First-principles data

crystal & symmetry & case & theory & remark & result & experimental value \\
\hline
Ba$_{2}$IrCu & No. 160 & pressure: 1 GPa & SOGGA11 & - & density of states within about 0.2 eV of the Fermi level 0.628 states/eV per atom; mean Fermi velocity 2.389 10⁵ m/s & - \\
Sc$_{3}$Zn$_{2}$Ga & No. 164 & - & r2SCAN & - & density of states within about 0.2 eV of the Fermi level 0.678 states/eV per atom; Drude plasma energy (mean over directions) 3.586 eV; Drude plasma energy (in the basal plane) 3.622 eV; Drude plasma energy (along c) 3.515 eV; resistivity times mean free path, ρλ (mean over directions) 15.41 10⁻¹⁶ Ω m²; resistivity times mean free path, ρλ (in the basal plane) 15.11 10⁻¹⁶ Ω m² & - \\
Ta$_{5}$NbC$_{3}$ & No. 156 & - & LDA & - & density of states within about 0.2 eV of the Fermi level 0.252 states/eV per atom & - \\
HfFe$_{5}$ & No. 216 & - & HSE06 & - & density of states within about 0.2 eV of the Fermi level 0.190 states/eV per atom; spin polarisation near the Fermi level 33.49 %; largest spin moment on one atom 3.165 μB & - \\
W$_{6}$SiAs & No. 200 & - & r2SCAN & - & density of states within about 0.2 eV of the Fermi level 0.470 states/eV per atom & - \\
TiHfAu & No. 129 & - & r2SCAN & - & density of states within about 0.2 eV of the Fermi level 0.944 states/eV per atom; Drude plasma energy (mean over directions) 3.759 eV; Drude plasma energy (in the basal plane) 4.181 eV; Drude plasma energy (along c) 2.725 eV; resistivity times mean free path, ρλ (mean over directions) 12.46 10⁻¹⁶ Ω m²; resistivity times mean free path, ρλ (in the basal plane) 10.35 10⁻¹⁶ Ω m² & - \\
WC-type WN & - & - & r2SCAN & - & density of states within about 0.2 eV of the Fermi level 0.491 states/eV per atom; mean Fermi velocity 7.398 10⁵ m/s & - \\
MoW$_{2}$AlN$_{4}$ & No. 156 & - & r2SCAN & - & density of states within about 0.2 eV of the Fermi level 0.554 states/eV per atom & - \\
Mo$_{4}$W$_{5}$ & No. 164 & shear strain of +4.5% between the [1$\bar{1}$00] and [0001] directions & optB88-vdW & - & density of states within about 0.2 eV of the Fermi level 0.556 states/eV per atom; shear stress 6.599 GPa & - \\
RhPt$_{5}$ & No. 65 & (010) biaxial strain, ε = +1.5% & r2SCAN & - & density of states within about 0.2 eV of the Fermi level 1.812 states/eV per atom; energy relative to the unstrained cell 5.558 meV/atom; mean in-plane stress, positive in tension 3.769 GPa & - \\
Sc2Ru4ZnGa & P4/mmm & - & PBEsol & - & density of states within about 0.2 eV of the Fermi level 1.095 states/eV per atom; shear modulus (Hill average) 65.26 GPa; Young's modulus (Hill average) 174.8 GPa; elastic constant C11 277.4 GPa; elastic constant C12 115.1 GPa; elastic constant C13 150.5 GPa & - \\
Mo$_{2}$SiC & No. 44 & - & LDA & - & density of states within about 0.2 eV of the Fermi level 0.555 states/eV per atom; mean Fermi velocity 3.855 10⁵ m/s & - \\
Sc$_{3}$Cu$_{2}$Al & No. 123 & - & r2SCAN-L & - & density of states within about 0.2 eV of the Fermi level 0.632 states/eV per atom & - \\
ordered CoNiGe$_{0.5}$Si$_{0.5}$ & No. 99 & - & r2SCAN & - & density of states within about 0.2 eV of the Fermi level 0.656 states/eV per atom; spin polarisation near the Fermi level -76.86 %; largest spin moment on one atom 1.158 μB & - \\
Zr$_{2}$Si$_{3}$ & No. 43 & - & r2SCAN & - & density of states within about 0.2 eV of the Fermi level 0.488 states/eV per atom & - \\
In4AlAs3Sb2 & R3m & -1.5% biaxial strain in the (0001) plane & AM05 & - & density of states within about 0.2 eV of the Fermi level 0.039 states/eV per atom & - \\
Mg$_{5}$InZn & No. 123 & - & HSE06 & doubtful: the k-mesh, or the interpolation on it, may be too coarse & density of states within about 0.2 eV of the Fermi level 0.332 states/eV per atom & - \\
InGa2BAs4 & R3m & -2.4% biaxial strain in the (0001) plane & LDA & - & density of states within about 0.2 eV of the Fermi level 0.038 states/eV per atom & - \\
AuCu$_{2}$Zn & No. 123 & - & MN12-SX & - & density of states within about 0.2 eV of the Fermi level 0.229 states/eV per atom; mean Fermi velocity 13.03 10⁵ m/s & - \\
Hf3GeSn2 & P3m1 & - & MVS & - & density of states within about 0.2 eV of the Fermi level 0.556 states/eV per atom & - \\
B2 MnRh & - & +2.4% (110) biaxial strain, out-of-plane dimension fixed & PBEsol & - & density of states within about 0.2 eV of the Fermi level 0.815 states/eV per atom; mean Fermi velocity 3.813 10⁵ m/s; spin polarisation near the Fermi level 80.21 %; largest spin moment on one atom 3.513 μB; energy relative to the unstrained cell 21.90 meV/atom; mean in-plane stress, positive in tension 10.18 GPa & unstrained MnRh (tetragonal CuAu (L1_0) type, P4/mmm): ordered moment = 2.3 μB (for Mn, 77 K, neutron diffraction) \\
V5Ge & Cmmm & at 10 GPa & HSE06 & - & density of states within about 0.2 eV of the Fermi level 0.497 states/eV per atom & - \\
PdPtNiSi$_{3}$ & No. 160 & - & r2SCAN+rVV10 & - & density of states within about 0.2 eV of the Fermi level 0.328 states/eV per atom & - \\
ordered TaAs$_{0.5}$P$_{0.5}$ & No. 44 & - & LAK & - & density of states within about 0.2 eV of the Fermi level 0.120 states/eV per atom & - \\
L12 TaRh$_{3}$ & - & - & optB88-vdW & - & density of states within about 0.2 eV of the Fermi level 0.564 states/eV per atom; mean Fermi velocity 5.137 10⁵ m/s & - \\
CaLiSn & No. 139 & in the unit cell of CaLiBi & HSE06 & doubtful & density of states within about 0.2 eV of the Fermi level 0.509 states/eV per atom & - \\
Fe$_{3}$Cu$_{4}$Ga & No. 123 & in the unit cell of Fe$_{3}$Co$_{4}$Ga & optB88-vdW & - & density of states within about 0.2 eV of the Fermi level 0.655 states/eV per atom; spin polarisation near the Fermi level -43.52 %; largest spin moment on one atom 2.476 μB & - \\
ZrP$_{2}$ & No. 191 & in the unit cell of ZrGa$_{2}$ & LDA & - & density of states within about 0.2 eV of the Fermi level 0.515 states/eV per atom; mean Fermi velocity 7.570 10⁵ m/s & - \\
BaAgO$_{2}$ & No. 123 & - & HSE12s+SOC & - & density of states within about 0.2 eV of the Fermi level 0.126 states/eV per atom & - \\
Ti2TaW3 & P3m1 & - & PBEsol & - & density of states within about 0.2 eV of the Fermi level 1.065 states/eV per atom; shear modulus (Hill average) 79.15 GPa; Young's modulus (Hill average) 212.4 GPa; elastic constant C11 326.5 GPa; elastic constant C12 185.5 GPa; elastic constant C13 166.6 GPa & - \\
Hf$_{2}$NbAlC$_{4}$ & No. 47 & - & r2SCAN & - & density of states within about 0.2 eV of the Fermi level 0.123 states/eV per atom & - \\
MgRuGa & Pmmm & - & LDA & - & density of states within about 0.2 eV of the Fermi level 0.581 states/eV per atom; mean Fermi velocity 4.454 10⁵ m/s & - \\